## gaseous SbCl3(NMe3)⁻, doublet, anion of: trichloro(trimethylamine)antimony
ωB97X-D3(BJ) results
highest Hirshfeld atomic spin density on any Cl atom: 0.06
Hirshfeld unpaired-spin population on trimethylamine: 0.03